Task: estimate the LAK on r2SCAN geometries result for a Ga atom (bonded to 4 O; 3.98 Å from the defect) at an O vacancy holding one H (charge +1; as H on metal; the missing O was bonded to 3 In; nearest metals In at 2.0 Å, In at 2.5 Å, In at 3.2 Å, In at 3.3 Å and Ga at 3.5 Å) in amorphous mixed oxide of indium, gallium and zinc in the atomic proportions 3:2:1 (remark: such values missed their lab check; a learned potential made the glass).
Answer: ⁷¹Ga quadrupole coupling C_Q (eQV_zz/h) 23.5 MHz

Task: estimate the r2SCAN molecular dynamics result for the recoil ejection of HfF from the surface of rearranged form of amorphous HfO2 with F, then modified (added HF: 1.7 per nm²) (HfF launched outward along the surface normal with 12.23 eV, all its atoms at one velocity, 4 Hf-F and 1 Hf-O surface bonds, Hf 1.84 Å below the highest atom, 1.19 nm² cell at 0 K, single run, the outgoing fragment being the kicked atoms with any ligands still hanging on, minus any that broke away) (remark: may be off, as the trajectory didn't conserve energy well; a learned potential made the glass).
Answer: decelerating force on the departing fragment at 16.3 fs 6.72 eV/Å, decelerating force on the departing fragment at 32.8 fs 8.60 eV/Å, decelerating force on the departing fragment at 56.8 fs 4.59 eV/Å, decelerating force on the departing fragment at 92.8 fs -0.45 eV/Å, decelerating force on the departing fragment at 127.3 fs -1.25 eV/Å and decelerating force on the departing fragment at 157.3 fs 1.26 eV/Å

Task: estimate the r²SCAN result for an O atom (bonded to 1 Ga and 2 Zn; 1.74 Å from the defect) at interstitial H (charge -1; as a hydroxyl; nearest metals Zn at 2.5 Å, Zn at 2.6 Å, Ga at 2.6 Å, Zn at 2.7 Å and Zn at 3.0 Å) in amorphous mixed oxide of indium, gallium and zinc in the atomic proportions 5:1:6 (remark: such values missed their lab check; a learned potential made the glass; it may ionize in a larger cell; metals trap two of the electrons, and in HSE06 such forms are almost never as stable as charge +1; includes a lasting rearrangement of the glass).
Answer: ¹⁷O QCC (C_Q) 4.26 MHz and quadrupolar asymmetry 0.56

Task: estimate the r²SCAN result for vacancy-mediated tin diffusion in nickel disilicide (NiSi2) (Fm-3m, cubic) (substitutional on the Si site, paired with V_Si) (remark: this method missed its lab check; an upper bound).
Answer: Ea for diffusion at constant cv 1.00 eV

Task: estimate the r²SCAN result for vacancy-mediated iron diffusion in tungsten carbide (WC) (P-6m2, hexagonal) (substitutional on the W site, paired with V_W).
Answer: QTAIM charge of Fe in the ground-state configuration 0.85 e, magnetic moment of Fe in the lowest-energy state 2.14 Bohr magnetons, defect-induced volume change upon relaxation, lowest-energy state -5.2 Å³, shortest Fe-C distance in the lowest-energy state 2.14 Å and shortest Fe-W distance in the lowest-energy state 2.78 Å

Task: estimate the r²SCAN result for an O atom (bonded to 1 In, 1 Ga and 1 Zn; 2.78 Å from the defect) at interstitial H (charge -1; as H on metal; nearest metals Ga at 1.8 Å, In at 1.9 Å, Ga at 2.8 Å, Ga at 3.0 Å and Zn at 3.2 Å) in amorphous mixed oxide of indium, gallium and zinc in the atomic proportions 1:4:1 (remark: not checked against measurements; a learned potential made the glass; usually not the lowest form at this charge; without the cell's charged background, about 0.2 eV higher per unit of positive charge; with the core hole its sign may differ).
Answer: initial-state contribution to the O 1s binding energy shift from the average over O atoms in the defect-free film -0.34 eV and O 1s BE shift (initial state only, same atom, defective minus pristine) 0.08 eV

Task: estimate the PBEsol on HSE06 geometries result for Ca on Ga's site next to Zn on Ga's site in beta-Ga2O3 (C2/m) (charge -1, spin 1/2, on the Ga site with 4 O at a mean 1.84 Å and the Ga site with 6 O at a mean 2.00 Å, about C1 symmetry).
Answer: total calcium spin population 0.00 electrons, total gallium spin population -0.01 electrons, total oxygen spin population 0.99 electrons and total zinc spin population 0.03 electrons

Q: What does r2SCAN+rVV10 give for a surface Ge atom (bonded to 3 Ge, and to Mo of the adsorbate; 1.8 Å below the adsorbate-free surface's top heavy atom) beside the adsorbed product of the step MoO2Cl* → MoO2* + Cl* (earlier: MoO2Cl2 dissociates at its bond to Cl) on bare Ge(100), with buckled dimers (p(2×2)) (coverage 0.78 per nm²) (remark: the product may have lower forms)?
A: The shortest Ge–Ge bond length is 2.43 Å, the largest bond length d(Ge–Ge) is 2.45 Å and the bond length between surface Ge and adsorbate Mo is 2.55 Å.

Task: estimate the ωB97X-D3(BJ) result for the pre-reaction complex of the gas-phase ligand exchange RuHF4 + BH3 → RuH2F3 + BH2F (spin quartet).
Answer: ΔS with respect to the free reactants at 298 K and 1 bar -113.0 J/(mol K), Hirshfeld fragment charge (first reactant) -0.24 e and net spin population on the first reactant fragment 2.09

Q: What does r2SCAN on r2SCAN+rVV10 geometries give for a Hf atom (in C16H41HfN4; bonded to 4 N, and to O of the surface) of reacted Hf(NEt2)4 (turned into C16H41HfN4 (with H from the slab, on O)) on Si(100)-(2×1), with one OH and one H on each dimer, and every OH on the same side of the row (coverage 0.42 per nm²) (remark: the surface is metastable, as it has a lower form; other products may be lower)?
A: The Hf Bader charge (ground state) is 2.42 e, the QTAIM charge of Hf in the presence of the core hole, including the hole's charge is 2.41 e and the increase in the adsorbate's Bader electron population with the core hole (an overestimate of the charge transfer) is 0.23.

Q: What does r²SCAN give for interstitial B at the coincidence interface of IrAl(110) with O-terminated α-quartz SiO2(0001) (one solute atom per 1.27 nm², matched at 10:6 surface cells, rotated by 0°, SiO2 strained by 1.4% and -0.6%) (remark: not checked against measurements; an idealized interface, with no sites tried inside the SiO2; the partner has distorted; the host has moments that may be an artifact)?
A: The lowest segregation energy relative to an interstitial site in bulk IrAl (negative = favored) is -5.89 eV.

Task: estimate the rev-vdW-DF2 result for H2* → 2 H* on CHC-precovered Rh(111) (4.0 CHC/nm²) (A = 1.01 nm²) (remark: the surface itself rearranges).
Answer: H···H distance in the TS, breaking bond 1.03 Å, magnitude of the TS imaginary frequency with the slab atoms held fixed 406 cm^-1, Bader charge on the adsorbate in the transition state (net) 0.00 e and ZPVE correction to the forward barrier height -0.05 eV